DFT results

1. HfSe2 (hafnium(IV) selenide) (P42/nmc): MACE-MPA-0 (machine-learned potential) volume 24.0 Å³ per atom
2. Ti2Mo2Ge3Si5 (Amm2): MACE-MPA-0 (machine-learned potential) energy of formation -0.37 eV per atom